{"compound": "C3Si2Sn3", "space_group": "Fmm2", "method": "PBEsol", "volume [Å³/atom]": 17.0}